DFT results

According to DFT-LDA, ordered Sn0.75Si0.25O2 (space group R-3) has a CBM effective mass of 0.18 m₀.
According to GGA-PBE, In2Ga2SeTe3 (space group Fmm2) (under biaxial strain of +3% in the (100) plane, other dimensions fixed) has a CBM effective mass of 0.18 m₀.
At the GGA-PBE level, Ba2PbWO6 (space group I4/m) shows a CBM effective mass of 0.65 m₀.
At the r²SCAN level, Zn4SnSiO8 (space group I-4) shows a CBM effective mass of 0.29 m₀.
At the revPBE level, InAl2B2N5 (space group R3m) shows a CBM effective mass of 0.48 m₀.
At the GGA-PBE level, thortveitite-type In2Ge2O7 (space group C2/m) shows a CBM effective mass of 0.24 m₀.
According to PBEsol+U, Pb2HfTiO6 (space group Imm2) has a CBM effective mass of 0.33 m₀.
At the GGA-PBEsol level, Sr3Zr2TiO9 (space group Cmmm) shows a CBM effective mass of 0.64 m₀.
At the GGA-PBEsol level, ferroelectric LiNbO3 (remark: doubtful) shows a CBM effective mass of 1.47 m₀.
At the GGA-PBEsol level, gamma-Li3PO4 (under biaxial strain of -3% in the (001) plane, other dimensions fixed) shows a CBM effective mass of 0.64 m₀.
According to rVV10, SnPbGe2Se4 (space group Pm) (biaxial ε_∥ = +0.75%, (001) plane) has a CBM effective mass of 0.24 m₀.
According to rev-vdW-DF2, ordered W0.25Mo0.75Te2 (space group Pmm2) (biaxial ε_∥ = +0.8%, (010) plane) (remark: doubtful) has a CBM effective mass of 0.51 m₀.
At the GGA-PBEsol level, SrAl2ZrO6 (space group I-42m) shows a CBM effective mass of 1.28 m₀.
At the r²SCAN level, ordered Hf0.75Ti0.25O2 (space group I-42m) (uniaxial [110] strain of +2.4%, laterally clamped) (remark: doubtful) shows a CBM effective mass of 2.79 m₀.
At the SCAN level, ordered Ga0.25Al0.75N (space group P-43m) (remark: doubtful: the result may have an error that comes from the set-up or the analysis) shows a CBM effective mass of 0.35 m₀.
At the GGA-PBEsol level, a free-standing 2D crystal of ZrNBr shows a CBM effective mass of 0.58 m₀.
At the DFT-LDA level, Zn3SSe2 (space group Imm2) shows a CBM effective mass of 0.11 m₀.
At the PBE+D3(BJ) level, ordered InSe0.25S0.75 (space group P3m1) shows a CBM effective mass of 0.12 m₀.
At the DFT-LDA level, MoSeTe (space group P63mc) shows a CBM effective mass of 0.48 m₀.
At the GGA-PBEsol level, cubic perovskite CsCaF3 (space group Pm-3m) shows a CBM effective mass of 0.44 m₀.
At the LDA (VWN) level, YInN2 (space group R-3m) shows a CBM effective mass of 0.19 m₀.
At the PBE+D3 level, anti-Ruddlesden–Popper Ca4As2O (ε_[001] = -1%, uniaxial) shows a CBM effective mass of 0.26 m₀.
At the GGA-PBE level, TaSbO5 (space group Amm2) (ε_[010] = -2.4%, uniaxial) shows a CBM effective mass of 0.48 m₀.
According to PBE+D4, BAlAsBi (space group P3m1) (remark: doubtful: the gap is so narrow that the bands may be inverted) has a CBM effective mass of 0.05 m₀.
According to r²SCAN, SrAl2TiO6 (space group P4/mmm) has a CBM effective mass of 0.99 m₀.
At the GGA-PBE level, perovskite CsCdF3 (biaxial ε_∥ = +1%, (111) plane) shows a CBM effective mass of 0.41 m₀.
According to GGA-PBE, orthorhombic perovskite CaHfO3 (under biaxial strain of +1.5% in the (100) plane, other dimensions fixed) has a CBM effective mass of 0.81 m₀.
According to rev-vdW-DF2, Si3C5 (space group Cm) has a CBM effective mass of 0.30 m₀.
At the DFT-LDA level, MgZn5O6 (space group Cm) (+1.6% biaxial strain in the (001) plane) shows a CBM effective mass of 0.18 m₀.
According to mBJ, Y2SiGeO7 (space group Cm) has a CBM effective mass of 0.66 m₀.
According to PBE+rVV10L, Cu2PbO2 (space group C2/c) (biaxial ε_∥ = -2.25%, (001) plane) has a CBM effective mass of 0.41 m₀.
At the r²SCAN level, rutile-type CaBr2 (pressurized to 1 GPa) shows a CBM effective mass of 0.77 m₀.